Computed values

formula & space group & case & theory & result & measured \\
\hline
Rb2WO4 & Fddd & - & DFT (PBE) & theoretical density 4.30 g/cm3; energy relative to competing phases -154 meV/atom; cohesive energy (E$_{coh}$) 5.42 eV/atom & - \\
Mn3Al & P21 & - & r2SCAN meta-GGA & theoretical density 5.63 g/cm3; cohesive energy (E$_{coh}$) 3.46 eV/atom; DOS at E$_{F}$ 0.53 per eV per atom & - \\
Ti5As6 & P-31m & - & r2SCAN meta-GGA & theoretical density 5.52 g/cm3; cohesive energy (E$_{coh}$) 4.62 eV/atom; DOS at E$_{F}$ 0.45 per eV per atom & - \\
LiBrF$_{4}$ & P4$_{2}$/m & - & r2SCAN meta-GGA & theoretical density 2.97 g/cm3; energy relative to competing phases 33 meV/atom; cohesive energy (E$_{coh}$) 2.73 eV/atom & - \\
V3MoSiB4 & Pmmn & - & DFT (PBE) & theoretical density 6.06 g/cm3; energy relative to competing phases 69 meV/atom; cohesive energy (E$_{coh}$) 6.46 eV/atom; DOS at E$_{F}$ 0.32 per eV per atom & - \\
LiNa$_{8}$Te & Cmcm & - & DFT (PBE) & theoretical density 1.56 g/cm3; energy relative to competing phases 41 meV/atom; cohesive energy (E$_{coh}$) 1.53 eV/atom; DOS at E$_{F}$ 0.34 per eV per atom & - \\
BeCO$_{3}$ & Ama2 & - & r2SCAN meta-GGA & theoretical density 2.22 g/cm3; energy relative to competing phases 14 meV/atom; cohesive energy (E$_{coh}$) 6.03 eV/atom & - \\
SBr$_{2}$ & Cc & - & r²SCAN+D4 & theoretical density 3.47 g/cm3 & - \\
FeMn$_{2}$MoB$_{4}$ & Pm & - & r2SCAN meta-GGA & theoretical density 7.03 g/cm3; cohesive energy (E$_{coh}$) 5.59 eV/atom; DOS at E$_{F}$ 0.386 per eV per atom & - \\
MnPdSb & P4/nmm & - & r2SCAN meta-GGA & theoretical density 8.31 g/cm3; cohesive energy (E$_{coh}$) 3.69 eV/atom; DOS at E$_{F}$ 0.322 per eV per atom & - \\
K3Fe5S9 & P-3m1 & - & r²SCAN+rVV10 & theoretical density 3.24 g/cm3; energy relative to competing phases 139 meV/atom; cohesive energy (E$_{coh}$) 4.00 eV/atom; DOS at E$_{F}$ 0.05 per eV per atom & - \\
Ba2ScSbO6 & Fm-3m & - & r2SCAN meta-GGA & theoretical density 6.42 g/cm3; energy relative to competing phases -139 meV/atom; cohesive energy (E$_{coh}$) 5.72 eV/atom & Ba2ScSbO6 (tetragonal): density 6.54 g/cm³ \\
Sc2TaGa2 & I41/amd & - & DFT (PBE) & theoretical density 6.88 g/cm3; energy relative to competing phases 19 meV/atom; cohesive energy (E$_{coh}$) 4.79 eV/atom; DOS at E$_{F}$ 0.86 per eV per atom & - \\
Sc$_{2}$YCeO$_{6}$ & Pmc2$_{1}$ & - & r²SCAN+U & theoretical density 5.42 g/cm3; energy relative to competing phases 14 meV/atom & - \\
PbPdCa & P-62m & - & DFT (PBE) & theoretical density 8.16 g/cm3; energy relative to competing phases -38 meV/atom; cohesive energy (E$_{coh}$) 3.47 eV/atom; DOS at E$_{F}$ 0.50 per eV per atom & - \\
Be$_{2}$Tl$_{3}$F$_{7}$ & R3m & treated as non-magnetic & r²SCAN+rVV10 & theoretical density 6.57 g/cm3; cohesive energy (E$_{coh}$) 4.49 eV/atom & - \\
MnMg$_{3}$O$_{4}$ & Pmn2$_{1}$ & - & r²SCAN+rVV10 & theoretical density 3.30 g/cm3; energy relative to competing phases 117 meV/atom; cohesive energy (E$_{coh}$) 5.17 eV/atom & - \\
CoScGeH$_{2}$ & P-6m2 & - & r²SCAN+rVV10 & theoretical density 5.70 g/cm3; energy relative to competing phases 89 meV/atom; cohesive energy (E$_{coh}$) 4.02 eV/atom; DOS at E$_{F}$ 0.37 per eV per atom & - \\
hexagonal GaMn$_{3}$ & - & - & r2SCAN meta-GGA & theoretical density 6.70 g/cm3; cohesive energy (E$_{coh}$) 3.28 eV/atom; DOS at E$_{F}$ 0.59 per eV per atom & GaMn3 (tetragonal, I4/mmm): density 7184 kg/m³ (300 K, from X-ray cell) \\
ScFeZn$_{4}$O$_{7}$ & R3m & - & r²SCAN+U & theoretical density 5.21 g/cm3; energy relative to competing phases 29 meV/atom & - \\
Al$_{2}$Ni$_{3}$FeLu$_{2}$ & Pn-3m & - & r2SCAN meta-GGA & theoretical density 8.94 g/cm3; energy relative to competing phases 160 meV/atom; cohesive energy (E$_{coh}$) 4.69 eV/atom; DOS at E$_{F}$ 0.75 per eV per atom & - \\
SnAc$_{3}$Se$_{3}$ & C2 & - & r²SCAN+rVV10 & theoretical density 7.94 g/cm3; energy relative to competing phases 1 meV/atom; cohesive energy (E$_{coh}$) 5.26 eV/atom & - \\
Co$_{2}$Sr$_{3}$O$_{5}$Cl$_{2}$ & Immm & - & DFT (PBE) & theoretical density 4.61 g/cm3; energy relative to competing phases 56 meV/atom; cohesive energy (E$_{coh}$) 4.76 eV/atom; DOS at E$_{F}$ 0.55 per eV per atom & - \\
KRbCsP & P6$_{3}$mc & - & r2SCAN meta-GGA & theoretical density 2.98 g/cm3; energy relative to competing phases 6 meV/atom; cohesive energy (E$_{coh}$) 1.73 eV/atom & - \\